Ti₃Pd₄ (I4/mmm) | MS-PBEl | calculated energy gap: 0.00 eV
stannite Cu₂HgSnSe₄ | HSE12 | calculated energy gap: 0.60 eV [lab value: band gap = 0.17 eV (tetragonal)]
Sn₃Si₃N₈ (Imm2) | evGW0@r2SCAN | calculated energy gap: 2.77 eV
Pd₂CuAl (I4/mmm), (100) surface, 6.0 Å film | hybrid DFT (HSE06) | calculated energy gap: 0.00 eV
FeNi₅ (Cmmm) | HSEsol | calculated energy gap: 0.00 eV
Ru₃CuAl₈ (Immm) | HISS | calculated energy gap: 0.00 eV
AgC₄N₃ (Ima2) | HSE06+D3 | calculated energy gap: 4.87 eV
Y₃IrPd₂Al₃ (P6̄2m), (101̄0) surface, 6.0 Å film | r2SCAN+SOC | calculated energy gap: 0.00 eV